{"compound": "Ca₂CuSn₃", "space_group": "Pmm2", "method": "r2SCAN", "imaginary dielectric function ε_2 (interband only) at 3 eV": 14, "imaginary dielectric function ε_2 (interband only) at 5 eV": 6.6}